First-principles data

- a free-standing (011) film of 8 cation layers cut from polar orthorhombic (Pca21) ZrO2, polar axis c, with 2 × (OH⁻ added on the positive face and H⁺ added on the negative face) per 38 Å² cell: HSE06 on r2SCAN+rVV10 geometries (remark: not checked against measurements) relative energy of the parent bulk polymorph, referenced to bulk monoclinic P21/c 62.7 meV per cation
- free-standing (110) slab of tetragonal (P42/nmc) HfO2 with 6 cation layers, indexed on a 3.6 × 3.6 × 5.2 Å cell, with 1 H2O taken up on each face per 26 Å² cell: r2SCAN+rVV10 (remark: not checked against measurements) relative energy of the parent bulk polymorph, referenced to bulk monoclinic P21/c 127.8 meV per cation
- free-standing (112) slab of tetragonal (P42/nmc) Hf0.5Zr0.5O2 with 16 cation layers, indexed on a 3.6 × 3.6 × 5.2 Å cell, Hf and Zr in alternate planes, bare: LDA on r2SCAN+rVV10 geometries (remark: not checked against measurements) relative energy of the parent bulk polymorph, referenced to bulk monoclinic P21/c 84.7 meV per cation